## yttrium bismuth sulfide (Y3BiS2) (No. 164)
DFT-r2SCAN results
average net Bader charge per Y atom: 1.70 e
average net Bader charge per Bi atom: -1.66 e
average net Bader charge per S atom: -1.72 e

## bismuth sulfide (Bi3S4) (No. 166)
r2SCAN+rVV10 results
interband part of Im ε(ω) at a photon energy of 0.5 eV: 54
interband part of Im ε(ω) at a photon energy of 0.75 eV: 15
interband part of Im ε(ω) at a photon energy of 1 eV: 11
interband part of Im ε(ω) at a photon energy of 1.25 eV: 9.9
interband part of Im ε(ω) at a photon energy of 1.5 eV: 7.0
interband part of Im ε(ω) at a photon energy of 2 eV: 4.5

## gold bismuth arsenide (AuBi2As) (No. 160)
r2SCAN+rVV10 results
average net Bader charge per Au atom: -0.61 e
average net Bader charge per Bi atom: 0.58 e
average net Bader charge per As atom: -0.54 e

## yttrium silver gold sulfide (Y2AgAuS4) (No. 187)
GW (G0W0 from r2SCAN) results
calculated E_gap: 3.34 eV

## LaPdSn4 (Cmcm)
DFT-r2SCAN results
ρλ product along the least favorable axis: 41.6 ×10⁻¹⁶ Ω m²

## calcium yttrium scandium selenide (CaY2ScSe4) (No. 10)
DFT-r2SCAN results
real relative permittivity (n² − k²) at 633 nm: -2.4
imaginary relative permittivity (2nk) at 633 nm: 1.7

## Na2NiPtO4 (P2/m)
DFT-HSE06 results
calculated E_gap: 2.55 eV

## CsPuHCl6 (No. 1)
r2SCAN+rVV10 results
electron effective mass for density of states calculations: 18 m_e
N_c at 300 K: 2e+21 per cm³
splitting between the lowest CB and the next like-spin CB: 0.26 eV
energy of the opposite-spin conduction band minimum above the CBM: 1.01 eV
hole effective mass m_h*: 11 m_e
valence band DOS mass: 6.4 m_e

## Tb2MnGa6 intermetallic (No. 225)
DFT-r2SCAN results
CIELAB lightness: 78
a* coordinate in CIELAB color space: 1
b*: 0.00
CIE 1976 a,b chroma: 1

## La3Pt2Zn4 (C2/m)
DFT-r2SCAN results
real relative permittivity (n² − k²) at 633 nm: -12
imaginary relative permittivity (2nk) at 633 nm: 10

## cobalt ruthenium telluride (CoRuTe4) (No. 14)
DFT-r2SCAN results
shear modulus: 60.6 GPa
Young's modulus: 146 GPa
ν: 0.21
crystal density: 8.40 g/cm^3
B: 83.2 GPa
universal anisotropic index: 0.34

## ordered HfGe0.5Si0.5 (No. 11)
DFT-r2SCAN results
Si–Si nearest-neighbor distance: 2.47 Å
Ge–Ge nearest-neighbor distance: 2.63 Å
minimum Hf–Ge interatomic distance: 2.69 Å
minimum Hf–Si interatomic distance: 2.69 Å

## Y3IrPtAgIn3 (No. 174)
DFT-r2SCAN results
yttrium 4d occupation number per atom: 2.0
normalized first moment of the occupied Y 4d projected density of states about E_F: -2.41 eV
iridium 5d occupation number per atom: 8.1
normalized first moment of the occupied Ir 5d projected density of states about E_F: -2.32 eV
platinum 5d occupation number per atom: 9.0
normalized first moment of the occupied Pt 5d projected density of states about E_F: -3.17 eV

## silver magnesium fluoride (Ag2MgF4) (No. 65)
DFT-r2SCAN results
zz component of the Ag electric-field-gradient tensor in its principal axis system: -6.17 ×10²¹ V/m²
(V_xx − V_yy)/V_zz at the Ag site: 0.15
zz component of the Mg electric-field-gradient tensor in its principal axis system: 0.89 ×10²¹ V/m²
(V_xx − V_yy)/V_zz at the Mg site: 0.23
magnitude of e²qQ/h at the Mg site: 4.30 MHz
highest-frequency Mg NQR line: 1.28 MHz

## La2YAu intermetallic (No. 44)
DFT-r2SCAN results
La-5d N(E_F) per eV per La atom: 1.14
La-4f N(E_F) per eV per La atom: 0.13
Y-4d N(E_F) per eV per Y atom: 1.15
Au-5d N(E_F) per eV per Au atom: 0.15

## MgCo4Ga11 intermetallic (No. 10)
DFT-r2SCAN results
plasma energy ħω_p: 2.23 eV
RMS Fermi velocity: 3.13 ×10⁵ m/s
resistivity–mean free path product (ρλ): 32.8 ×10⁻¹⁶ Ω m²
ω_p,min: 1.41 eV
ω_p,max: 3.16 eV
ρλ product along the best axis: 17.2 ×10⁻¹⁶ Ω m²